At the TM level, Hf on the Ga site in rock-salt gallium nitride (Fm-3m, no. 225) (1 out of 27) (remark: doubtful: it includes the strain energy of another functional's geometry) shows a substitutional energy of -2.91 eV.
At the r2SCAN+D3(BJ)-ATM level, Cd on the In site (site 1 of 2) in Br3 Cs1 In1 (R-3, no. 148) (1 out of 6) shows a substitutional energy of 0.07 eV.